DFT results

With r2SCAN meta-GGA, we obtain for Al-site Zr (Zr_{Al}) (site 2 of 2) in CaAl₂O₄ [#11] (substituted fraction x = 1/8) a substitution energy E_sub of 3.18 eV.
With HSE06 hybrid DFT, we obtain for Zr-site Nb (Nb_{Zr}) (14-fold site) in Zr₆RuBi₂ [#157] (substituted fraction x = 1/18) a substitution energy E_sub of 0.51 eV.
With r2SCAN+SOC, we obtain for C-site Ge (Ge_{C}) in Hf₆C [#162] (substituted fraction x = 1/4) (remark: doubtful: it includes the strain energy of another functional's geometry) a substitution energy E_sub of 3.10 eV.
With DFT-LDA, we obtain for Pt-site Fe (Fe_{Pt}) in RhPtSi [#216] (substituted fraction x = 1/8) (remark: doubtful) a substitution energy E_sub of 1.73 eV.